Compound; Space group; Case; Theory; Remark; Relative enthalpy ΔH vs. the Pmmm polymorph [meV/atom]
LiSbS2; I41/amd; at 4 GPa; r²SCAN; doubtful: it includes the strain energy of another functional's geometry; -311.4